Computed values

HSE06 on r2SCAN geometries predicts that an O atom (bonded to 3 In at 2.11 to 2.21 Å) in amorphous In-Ga-Zn oxide (In:Ga:Zn = 4:1:1) (defect-free, quenched sample 1) (remark: such values missed their lab check; a learned potential made the glass) has an oxygen-17 quadrupolar coupling C_Q of 4.64 MHz.
HSE06 on r2SCAN geometries predicts that an O atom (bonded to 2 Ga and 1 Zn; 3.32 Å from the defect) at interstitial H (charge -1; as H on metal; nearest metals Zn at 1.8 Å, In at 1.9 Å, In at 2.8 Å, Ga at 2.8 Å and In at 3.1 Å) in low-density amorphous structure of InGaZnO4 at 5.24 grams per cubic centimetre (remark: such values missed their lab check; a learned potential made the glass; usually not the lowest form at this charge) has an oxygen-17 quadrupolar coupling C_Q of 5.28 MHz.
LAK on r2SCAN geometries gives an O atom (bonded to 1 In, 1 Ga and 1 Zn; to 2 In, 1 Ga and 1 Zn without the defect; 3.75 Å from the defect) at an O vacancy (charge 0; the missing O was bonded to 1 In and 2 Ga; nearest metals In at 1.6 Å, Ga at 1.7 Å, Ga at 2.9 Å, In at 3.1 Å and Zn at 3.4 Å) in a-In–Ga–Zn–O with cation ratio In:Ga:Zn = 1:2:1 (remark: such values missed their lab check; a learned potential made the glass; includes a lasting rearrangement of the glass; the sign means little, as η is near 1) an oxygen-17 quadrupolar coupling C_Q of 2.39 MHz.
r2SCAN gives an O atom (bonded to 1 In and 3 Zn; 3.43 Å from the defect) at interstitial H (charge -1; as H on metal; nearest metals In at 1.7 Å, Ga at 2.6 Å, Zn at 2.7 Å, Ga at 2.8 Å and Zn at 3.1 Å) in amorphous In-Ga-Zn oxide (In:Ga:Zn = 2:1:3) (remark: such values missed their lab check; a learned potential made the glass; usually not the lowest form at this charge; includes a lasting rearrangement of the glass; the sign means little, as η is near 1) an oxygen-17 quadrupolar coupling C_Q of -1.57 MHz and a quadrupolar asymmetry of 0.96.
LAK on r2SCAN geometries predicts that an O atom (bonded to 3 In; 3.06 Å from the defect) at an O vacancy holding one H (charge +1; as H on metal; the missing O was bonded to 2 In, 1 Ga and 1 Zn; nearest metals In at 2.1 Å, Zn at 2.2 Å, In at 2.2 Å, Ga at 2.4 Å and In at 3.6 Å) in a-In–Ga–Zn–O with cation ratio In:Ga:Zn = 10:1:1 (remark: such values missed their lab check; a learned potential made the glass) has an oxygen-17 quadrupolar coupling C_Q of 3.77 MHz.
LAK on r2SCAN geometries predicts that an O atom (of a hydroxyl; neighbours In at 2.11 Å (which has 6 O), In at 2.24 Å (6 O); H at 0.983 Å; 0.98 Å from the defect) at interstitial H (charge -1; as a hydroxyl; nearest metals In at 2.4 Å, In at 2.5 Å, Ga at 2.9 Å, Ga at 2.9 Å and In at 3.1 Å) in a-In–Ga–Zn–O with cation ratio In:Ga:Zn = 4:2:3 (remark: such values missed their lab check; a learned potential made the glass; it may ionize in a larger cell; metals trap two of the electrons, and in HSE06 such forms are almost never as stable as charge +1; includes a lasting rearrangement of the glass) has an oxygen-17 quadrupolar coupling C_Q of 5.98 MHz and a quadrupolar asymmetry of 0.84.
LAK on r2SCAN geometries predicts that an O atom (bonded to 1 In and 3 Zn at 1.97 to 2.11 Å) in amorphous ternary oxide containing indium and zinc in a mole ratio of 1 to 1 (no defects, quench #2) (remark: such values missed their lab check; a learned potential made the glass) has an oxygen-17 quadrupolar coupling C_Q of -3.97 MHz.
r2SCAN predicts that an O atom (bonded to 1 Ga and 2 Zn at 1.79 to 2.05 Å) in amorphous In-Ga-Zn oxide (In:Ga:Zn = 3:1:2) (defect-free, quenched sample 4) (remark: such values missed their lab check; a learned potential made the glass) has an oxygen-17 quadrupolar coupling C_Q of -2.22 MHz and a quadrupolar asymmetry of 0.85.
LAK on r2SCAN geometries predicts that an O atom (bonded to 4 In at 2.11 to 2.30 Å) (the higher in coupling of 2 such) in amorphous In2O3 (defect-free, quenched sample 3) (remark: such values missed their lab check; a learned potential made the glass) has an oxygen-17 quadrupolar coupling C_Q of 2.08 MHz.
LAK on r2SCAN geometries predicts that an O atom (bonded to 1 In and 2 Zn; to 2 In and 2 Zn without the defect; 3.71 Å from the defect) at interstitial H (charge +1; as a hydroxyl; nearest metals Zn at 2.3 Å, Zn at 2.6 Å, In at 2.6 Å, In at 2.6 Å and Ga at 2.8 Å) in a-In–Ga–Zn–O with cation ratio In:Ga:Zn = 5:1:3 (remark: such values missed their lab check; a learned potential made the glass) has an oxygen-17 quadrupolar coupling C_Q of -3.60 MHz.
r2SCAN predicts that an O atom (bonded to 2 In and 2 Ga; 3.36 Å from the defect) at an O vacancy holding one H (charge -1; as H on metal; the missing O was bonded to 2 In, 1 Ga and 1 Zn; nearest metals In at 2.0 Å, In at 2.2 Å, Ga at 2.2 Å, Zn at 2.3 Å and Ga at 3.5 Å) in amorphous In-Ga-Zn oxide (In:Ga:Zn = 1:3:2) (remark: such values missed their lab check; a learned potential made the glass; metals trap two of the electrons, and in HSE06 such forms are almost never as stable as charge +1) has an oxygen-17 quadrupolar coupling C_Q of 2.76 MHz and a quadrupolar asymmetry of 0.15.
HSE06 on r2SCAN geometries gives an O atom (bonded to 2 In and 1 Ga; 2.96 Å from the defect) at an O vacancy (charge 0; the missing O was bonded to 4 In; nearest metals In at 1.9 Å, In at 2.1 Å, In at 2.2 Å, Ga at 3.3 Å and In at 3.6 Å) in amorphous ternary oxide containing indium and gallium in a mole ratio of 1 to 2 (remark: such values missed their lab check; a learned potential made the glass) an oxygen-17 quadrupolar coupling C_Q of 4.01 MHz.
LAK on r2SCAN geometries gives an O atom (bonded to 4 In; 2.84 Å from the defect) at interstitial H (charge -1; as H on metal; nearest metals In at 2.0 Å, In at 2.0 Å, In at 2.8 Å, In at 2.9 Å and In at 3.0 Å) in a-In–Ga–Zn–O with cation ratio In:Ga:Zn = 3:1:1 (remark: such values missed their lab check; a learned potential made the glass; usually not the lowest form at this charge; includes a lasting rearrangement of the glass) an oxygen-17 quadrupolar coupling C_Q of 2.21 MHz.
HSE06 on r2SCAN geometries predicts that an O atom (bonded to 1 Ga and 3 Zn; 3.96 Å from the defect) at an O vacancy (charge 0; the missing O was bonded to 1 In, 1 Ga and 1 Zn; nearest metals Ga at 1.7 Å, In at 1.8 Å, Zn at 2.5 Å, Zn at 3.3 Å and Zn at 3.5 Å) in a-In–Ga–Zn–O with cation ratio In:Ga:Zn = 1:3:6 (remark: such values missed their lab check; a learned potential made the glass) has an oxygen-17 quadrupolar coupling C_Q of -1.18 MHz.
r2SCAN predicts that an O atom (bonded to 1 In and 3 Zn; 3.14 Å from the defect) at an O vacancy (charge 0; the missing O was bonded to 2 In and 2 Zn; nearest metals Zn at 1.8 Å, In at 1.9 Å, Zn at 2.2 Å, In at 2.5 Å and In at 2.9 Å) in a-In–Ga–Zn–O with cation ratio In:Ga:Zn = 2:1:2 (remark: such values missed their lab check; a learned potential made the glass; it may ionize in a larger cell) has an oxygen-17 quadrupolar coupling C_Q of -1.87 MHz and a quadrupolar asymmetry of 0.62.
LAK on r2SCAN geometries gives an O atom (bonded to 3 In and 1 Ga; 3.64 Å from the defect) at an O vacancy (charge 0; the missing O was bonded to 2 In and 2 Ga; nearest metals In at 1.9 Å, Ga at 2.2 Å, In at 2.3 Å, Ga at 2.4 Å and In at 2.9 Å) in a-In–Ga–Zn–O with cation ratio In:Ga:Zn = 3:2:1 (remark: such values missed their lab check; a learned potential made the glass; the sign means little, as η is near 1) an oxygen-17 quadrupolar coupling C_Q of -3.09 MHz.
LAK on r2SCAN geometries gives an O atom (bonded to 1 In and 3 Zn; 3.19 Å from the defect) at an O vacancy holding one H (charge +1; as H on metal; the missing O was bonded to 2 In and 2 Zn; nearest metals In at 2.1 Å, Zn at 2.2 Å, In at 2.5 Å, Zn at 2.7 Å and Zn at 2.7 Å) in amorphous In-Zn oxide (In:Zn = 1:3) (remark: such values missed their lab check; a learned potential made the glass) an oxygen-17 quadrupolar coupling C_Q of -0.83 MHz.
HSE06 on r2SCAN geometries predicts that an O atom (bonded to 2 In and 2 Zn; 3.37 Å from the defect) at interstitial H (charge -1; as a hydroxyl; nearest metals Zn at 2.4 Å, Ga at 2.5 Å, Zn at 2.6 Å, In at 2.8 Å and In at 3.0 Å) in amorphous In-Ga-Zn oxide (In:Ga:Zn = 5:1:6) (remark: such values missed their lab check; a learned potential made the glass; it may ionize in a larger cell; metals trap two of the electrons, and in HSE06 such forms are almost never as stable as charge +1) has an oxygen-17 quadrupolar coupling C_Q of 2.94 MHz.
r2SCAN predicts that an O atom (bonded to 3 In and 1 Zn; 3.07 Å from the defect) at an O vacancy (charge +2; the missing O was bonded to 3 In and 1 Zn; nearest metals In at 2.1 Å, In at 2.4 Å, Zn at 2.5 Å, In at 2.8 Å and Zn at 3.1 Å) in a-In–Ga–Zn–O with cation ratio In:Ga:Zn = 2:1:1 (remark: such values missed their lab check; a learned potential made the glass; includes a lasting rearrangement of the glass; the sign means little, as η is near 1) has an oxygen-17 quadrupolar coupling C_Q of -1.30 MHz and a quadrupolar asymmetry of 0.96.
LAK on r2SCAN geometries gives an O atom (bonded to 3 Ga; 3.70 Å from the defect) at an O vacancy holding one H (charge -1; as H on metal; the missing O was bonded to 1 In and 2 Ga; nearest metals Ga at 1.9 Å, In at 2.0 Å, Ga at 2.4 Å, Ga at 3.4 Å and Ga at 3.6 Å) in amorphous In-Ga oxide (In:Ga = 1:5) (remark: such values missed their lab check; a learned potential made the glass; metals trap two of the electrons, and in HSE06 such forms are almost never as stable as charge +1) an oxygen-17 quadrupolar coupling C_Q of 5.49 MHz.
LAK on r2SCAN geometries gives an O atom (bonded to 1 In and 2 Ga; 3.40 Å from the defect) at interstitial H (charge -1; as a hydroxyl; nearest metals Zn at 2.3 Å, Ga at 2.4 Å, Ga at 2.4 Å, In at 2.8 Å and In at 2.9 Å) in a-In–Ga–Zn–O with cation ratio In:Ga:Zn = 2:2:1 (remark: such values missed their lab check; a learned potential made the glass; it may ionize in a larger cell; metals trap two of the electrons, and in HSE06 such forms are almost never as stable as charge +1) an oxygen-17 quadrupolar coupling C_Q of 4.48 MHz.
LAK on r2SCAN geometries predicts that an O atom (bonded to 4 Zn; 3.81 Å from the defect) at an O vacancy (charge +2; the missing O was bonded to 4 Zn; nearest metals Zn at 2.0 Å, Zn at 2.4 Å, Zn at 2.4 Å, Zn at 2.5 Å and Zn at 3.2 Å) in amorphous ternary oxide containing indium and zinc in a mole ratio of 1 to 5 (remark: such values missed their lab check; a learned potential made the glass; includes a lasting rearrangement of the glass) has an oxygen-17 quadrupolar coupling C_Q of 2.07 MHz.
HSE06 on r2SCAN geometries gives an O atom (bonded to 3 Ga at 1.87 to 1.96 Å) in am-Ga2O3 (no defects, quench #2) (remark: such values missed their lab check; a learned potential made the glass) an oxygen-17 quadrupolar coupling C_Q of 5.66 MHz.
LAK on r2SCAN geometries gives an O atom (bonded to 1 In and 2 Ga; 3.17 Å from the defect) at an O vacancy (charge +2; the missing O was bonded to 1 In and 2 Ga; nearest metals Ga at 1.9 Å, In at 2.5 Å, Ga at 2.7 Å, In at 3.4 Å and Ga at 3.5 Å) in amorphous ternary oxide containing indium and gallium in a mole ratio of 1 to 1 (remark: such values missed their lab check; a learned potential made the glass; includes a lasting rearrangement of the glass) an oxygen-17 quadrupolar coupling C_Q of 4.35 MHz.